Computed values

| Compound | Symmetry | System | experiment | Method | Calculated largest energy gap near the Fermi level [eV] | Calculated E_gap (HOMO-LUMO) [eV] |
|---|---|---|---|---|---|---|
| Sn4SiGeN8 | Pm | - | - | HSE | 1.969 | 1.969 |
| monoclinic HfO2 | - | copper substitutional on hafnium, 1 in 8 | undoped HfO2 (monoclinic, P21/c): band gap = 5.8 eV | GGA-PBE | 3.720 | 0.154 |
| niobium nitride NbN | I4_1md | - | NbN (δ, cubic, Fm-3m): band gap = 0 eV (a metal, no gap) | GGA-PBE | 0.322 | 0.322 |
| WMo3Se4Te4 | Imm2 | neutral interstitial tellurium, 24-atom cell | - | GGA-PBE | 0.322 | 0.322 |
| ZnWO4 | P2/c | N substituting for O (2-fold site), 1 in 16 | - | r²SCAN+rVV10 | 1.826 | 0.803 |
| ordered Sn0.75Ge0.25O2 | Immm | nitrogen substitutional on oxygen (site 3 of 3), 1 in 16 | - | GGA-PBEsol | 0.622 | 0.622 |
| niobium tungsten rhenium sulfide NbW2ReS8 | Pmm2 | neutral oxygen in an interstitial position, 24-atom cell | - | HSE06@PBE | 1.037 | 1.037 |
| SiC | P3m1 | P substituting for C (site 1 of 5), 1 in 20 | undoped SiC (phase not stated): band gap = 2.3 eV (298 K, one of two polymorphs) | GGA-PBE | 1.096 | 0.000 |
| antifluorite K2PtCl6 | - | neutral vacancy on the chlorine sublattice, 36-atom cell | - | GGA-PBE | 0.561 | 0.561 |
| zinc-blende InP | F-43m | - | band gap = 1.35 eV (sphalerite, at Γ) | HSE06@PBE | 1.468 | 1.468 |
| ordered Mg0.5Zn0.5O | P3m1 | neutral vacancy on the zinc sublattice (site 1 of 3), 36-atom cell | Mg0.5Zn0.5O (alloy): band gap = 4.5 eV (film, metastable solid solution) | optB88-vdW | 1.975 | 0.000 |
| ordered Mg0.8Zn0.2O | R-3m | nitrogen substitutional on oxygen (site 3 of 3), 1 in 20 | - | DFT-LDA | 2.489 | 0.000 |